Simulation summary

crystal	space group	system	theory	remark	result
Y4Rh2Au intermetallic	#166	(10-11) surface, 4.1 Å thin film	optB88-vdW	-	work function Φ 1.69 eV
CoNi2Al4 intermetallic	#12	(100) surface, 8.8 Å thin film	vdW-DF3-opt2	-	average DOS within approximately ±0.2 eV of the Fermi level 0.374 states/eV per atom
CrFePd5Pt intermetallic	#38	-	DFT-r2SCAN	-	mean atomic volume 14.6 Å³ per atom
Nb6WRh intermetallic	#139	(100) surface, 6.8 Å thin film	DFT-r2SCAN	-	work function Φ 4.42 eV
LaYBi	I4/mmm	(001) surface, 8.9 Å film	DFT-r2SCAN	-	work function Φ 2.63 eV
Ge2STe	#11	(010) surface, 6.0 Å thin film	DFT-HSE06	-	EA 3.93 eV
magnesium cadmium telluride (MgCd3Te4)	#121	In at the Cd position (InCd) (site 1 of 2), substituted fraction x = 1/12	r2SCAN+rVV10	doubtful	total magnetic moment per cell 0.499 μ_B; maximum spin magnetic moment on a single atom 0.130 μ_B
zirconium tin selenide (ZrSn2Se6)	#162	2D sheet, 2 monolayers	HSE06+D3	-	cleavage energy Ecl 0.22 J/m2